β-Si3N4(0001) with 6.0 NH2 and 6.0 NH per nm², reaction N-H* + InMe3 → N-InMe2* + CH4 (first ligand exchange), 1.50 nm² cell | RPBE//r2SCAN+rVV10 (remark: not checked against measurements) | E_ads before reaction (negative = bound) -0.10 eV | reaction energy after desorption of the gaseous product, relative to the separated reactants -0.36 eV | overall reaction energy at the best site found, separated reactants to separated products -0.05 eV | energy change from separated reactants to products still adsorbed on the surface -0.20 eV | ΔE_des of the gaseous product -0.16 eV
m-hafnium(IV) oxide, pair made of Sn replacing Hf and an O vacancy, charge +1, spin 1/2, on the O site with 3 Hf at a mean 2.08 Å, about C1 symmetry, nucleus: O with 4 Hf at 2.10 to 2.34 Å, 4.15 Å from the atom with the most spin | HSE (remark: this charge is never the stable one) | principal component of A(¹⁷O) with the smallest absolute value -5.68 MHz | ¹⁷O HFC principal value Aii (second largest in magnitude) -5.73 MHz | ¹⁷O A-tensor eigenvalue of largest magnitude -12.3 MHz | core spin-polarisation contribution to A_iso(¹⁷O) 1.55 MHz